Computed values

formula & symmetry & method & result \\
\hline
Sc$_{2}$MgZn$_{5}$ & Amm2 & DFT (r2SCAN) & calculated band gap 0.00 eV \\
La4RuIr & Cmmm & DFT (r2SCAN) & wavelength (dip in reflectance) 430 nm; reflectance (dip in reflectance) 46 % \\